Task: estimate the r²SCAN result for the N dopant at the O site of amorphous Ga-Zn-O with cation ratio Ga:Zn = 1:2 (at an O site with original Ga–O bonds of 1.89 and 1.95 Å and Zn–O bonds of 2.09 and 2.15 Å, E_F at the CBM, referenced to ½N₂ and ½O₂) (remark: a learned potential made the glass; not checked against measurements, and a related check on crystals missed; one site in one model; may include the glass's own relaxation).
Answer: formation energy in charge state +1 4.61 eV and formation energy in charge state -1 3.35 eV

Task: estimate the RPBE//r2SCAN+rVV10 result for the reaction O-H* + ZrCp(NMe2)3 → O-Zr(C5H5)(NMe2)2* + HNMe2 (first ligand exchange) on hydroxylated TiO₂ (anatase) (001), 4.7 terminal OH/nm^2 (lateral cell area of 1.28 nm²) (remark: r2SCAN+rVV10 missed its lab check on barriers; no saddle was found; the barrier from the intact adsorbed state is unknown).
Answer: effective energy barrier including the desorption step (largest climb from any state to any later state) 0.48 eV

Task: estimate the PBEsol result for rhodium aluminide (Pm-3m, cubic) (pure shear stress on the (110) plane in the [001] direction) (remark: past the first instability in r2SCAN).
Answer: true shear stress at a shear strain of 21% 16.4 GPa, true shear stress at a shear strain of 24.5% 17.0 GPa, true shear stress at a shear strain of 28% 17.1 GPa and true shear stress at a shear strain of 31.5% 16.7 GPa

Task: estimate the DD-PBE0 on HSE06 geometries result for the arsenic-scandium pair (As(Si)–Sc(Si)) in 4H-carborundum (4H polytype, charge +1, spin 1/2, on the hexagonal site of Si and the quasi-cubic site of Si, about Cs symmetry, nucleus: C with 3 Si at 1.86 to 1.88 Å and 1 Sc at 2.16 Å, with the most spin).
Answer: ¹³C isotropic hyperfine parameter a_iso 54.0 MHz, b(¹³C) (where A∥ = a + 2b) 50.2 MHz and atomic spin population (Voronoi partitioning) 0.525 electrons